First-principles data

A Ga–N defect pair (Ga_{As}–N_{As}) in ZB gallium monoarsenide (charge 0, Cs symmetry) was studied in RPBE at r2SCAN's lattice (remark: the ground state's spin is unsure; another spin is lower in r2SCAN), where its mean distance from N to 4 Ga neighbours (for the defect's N, 64-site cell, one k-point) equals 2.074 Å.